{"formula": "MgIn3O", "sg": "Pm-3m", "xc": "DFT (PBEsol)", "minimum optical phonon frequency ω_min at the Γ point (imaginary modes negative) [cm-1]": -104.9}
{"formula": "TiSn₃S₇Se", "sg": "R3m, #160", "xc": "DFT (PBEsol)", "minimum optical phonon frequency ω_min at the Γ point (imaginary modes negative) [cm-1]": -41.15}
{"formula": "TaRh", "sg": "Cmcm, #63", "xc": "DFT (PBEsol)", "minimum optical phonon frequency ω_min at the Γ point (imaginary modes negative) [cm-1]": 89.00}
{"formula": "Y₃CoAl₃Si₂", "sg": "P6̄2m, #189", "xc": "DFT (PBEsol)", "minimum optical phonon frequency ω_min at the Γ point (imaginary modes negative) [cm-1]": 139.7, "ρ_ph(300 K) in the ab plane [μΩ·cm]": 35.20, "c-axis resistivity due to electron-phonon scattering at room temperature [μΩ·cm]": 28.55, "electron-phonon mass enhancement parameter λ": 0.206, "electron mean free path at room temperature [nm]": 9.794}
{"formula": "AuSn₂Sb", "sg": "R3̄m, #166", "case": "+3% biaxial strain in the (0001) plane, other dimensions held", "xc": "DFT (PBEsol)", "minimum optical phonon frequency ω_min at the Γ point (imaginary modes negative) [cm-1]": 61.07}
{"formula": "P₂Se", "sg": "P2₁/m, #11", "case": "+1.5% biaxial strain in the (001) plane", "xc": "DFT-LDA", "minimum optical phonon frequency ω_min at the Γ point (imaginary modes negative) [cm-1]": 72.08}
{"formula": "Hg₃SnS₂Te₂", "sg": "P3m1, #156", "case": "at 6 GPa", "xc": "DFT (PBEsol)", "minimum optical phonon frequency ω_min at the Γ point (imaginary modes negative) [cm-1]": -31.10}
{"formula": "PbSnTe2", "sg": "R3m", "case": "-1.2% uniaxial strain along [1-100]", "xc": "DFT-LDA", "minimum optical phonon frequency ω_min at the Γ point (imaginary modes negative) [cm-1]": 49.93}
{"formula": "In₂Ga₃N₂As₃", "sg": "Imm2, #44", "xc": "MACE-MPA-0 (machine-learned potential)", "remark": "doubtful: it relaxed to a cell whose proportions differ from the given one's by over 8%", "minimum optical phonon frequency ω_min at the Γ point (imaginary modes negative) [cm-1]": 36.88}
{"formula": "Rh₂Cu₃", "sg": "R3̄m, #166", "case": "+1% biaxial strain in the (0001) plane", "xc": "DFT (r2SCAN)", "minimum optical phonon frequency ω_min at the Γ point (imaginary modes negative) [cm-1]": 71.54}
{"formula": "PtH₂Br₂", "sg": "Cmmm, #65", "xc": "r²SCAN+D3(BJ)", "minimum optical phonon frequency ω_min at the Γ point (imaginary modes negative) [cm-1]": 97.71}
{"formula": "Rb2NiBr5", "sg": "I4mm", "case": "on the lattice of Cs2NiBr5", "xc": "SevenNet-l3i5 (machine-learned potential)", "minimum optical phonon frequency ω_min at the Γ point (imaginary modes negative) [cm-1]": 22.43}